DFT results

fluorinated α-Al2O3(0001), with 15.3 F per nm², ligand transfer F* + NbCl5 → Cl* + NbFCl4, which hands Cl to a top Al atom (originally bonded to 3 O and 3 F), 1.37 nm² cell / ωB97M-V//r2SCAN+rVV10 (remark: r2SCAN+rVV10 missed its lab check on barriers; a surface atom is also pulled from its site; the products lie above the transition state; the saddle covers only part of the step) / E(TS) − E(adsorbed state): 1.88 eV / E_TS relative to the separated reactants: 1.47 eV
CuAu-ordered GaAlAs2 (P-4m2), lead dopant on a gallium site (Pb_Ga), atomically ordered alloy / r2SCAN with HSE06 band edges (remark: this method missed its lab check) / upper limit of the stable charge-state range: 1 e / lowest charge state that is stable: -1 e
electron-induced loss of a singly charged fluorine cation from gas-phase C2F3 leaving neutral CF2C and 2 free electrons, parent molecule: trifluorovinyl radical / ωB97M-V//ωB97X-D3(BJ) (remark: not checked against measurements) / minimum energy thermochemically required for the reaction at 0 K: 21.85 eV
gaseous GaCl3(AsH3), name: (arsine)trichlorogallium / binary-encounter-Bethe (BEB) theory on Hartree-Fock orbitals with an ωB97M-V threshold (remark: not checked against measurements) / total cross section for ionization by electron impact at 100 eV: 15.7 Å² / total cross section for ionization by electron impact at 200 eV: 12.2 Å² / total cross section for ionization by electron impact at 500 eV: 7.18 Å² / total cross section for ionization by electron impact at 1000 eV: 4.39 Å²
V2N (P-31m), copper diffusing by the vacancy mechanism, on the V sublattice, in a pair with one V vacancy / PBEsol on r2SCAN geometries (remark: not checked against measurements) / vacancy–solute binding energy, positive for attraction: 0.32 eV
ZnS (P63mc), glide on (0001) with slip vector 1/3[2-1-10], shuffle set / r2SCAN meta-GGA / modulus of the Burgers vector for this slip: 3.807 angstrom
amorphous In-Ga-Zn oxide (In:Ga:Zn = 2:1:1), In atom (bonded to 4 O and 1 H; to 6 O without the defect; 1.82 Å from the defect) at an O vacancy holding one H (charge -1; as H on metal; the missing O was bonded to 3 In and 1 Zn; nearest metals Ga at 1.6 Å, In at 1.7 Å, In at 2.4 Å, Zn at 3.0 Å and In at 3.6 Å) / r2SCAN meta-GGA (remark: not checked against measurements; a learned potential made the glass; metals trap two of the electrons, and in HSE06 such forms are almost never as stable as charge +1; without the cell's charged background, about 0.2 eV higher per unit of positive charge; with the core hole its sign may differ) / In 1s binding energy shift without final-state effects, relative to the In average in the defect-free film: 0.19 eV / In 1s binding energy shift without final-state effects, relative to the same atom in the absence of the defect: 0.23 eV
reaction Ru(EtCp)* → Ru(cyclo[C(CHCH3)CHCHCHCH])* + H* on Ru/Si-terminated CsCl-type RuSi(110) / RPBE//rev-vdW-DF2 (remark: this method puts whole depositions too far uphill) / reaction energy with each species adsorbed separately: 0.88 eV